Simulation summary

## α-cristobalite SiO2(101) surface with 4.9 single silanol groups per nm², Fe atom (in C4FeO4; bonded to 4 C, and to O of the surface) of the adsorbed product of the step Fe(CO)5 → Fe(CO)4* + CO, adsorption density 0.61 nm⁻²
HSE06 ΔSCF on r2SCAN+rVV10 geometries results
remark: its lab check passed, but had no case like this; its calibration, in a metal, may not carry over; the product may have lower forms; less sure, as electrons probably drifted into a level that the hole pulls down; less sure for a transition metal in a compound
EB(Fe 2p3/2) (adsorbate-free surface E_vac = 0, calibrated to one experimental line): 714.70 eV